First-principles data

* Mo(NMe2)4 adsorbed on bare TiN(100), coverage 0.86 per nm², intact: rev-vdW-DF2 shortest bond from adsorbate Mo to surface Ti 2.67 Å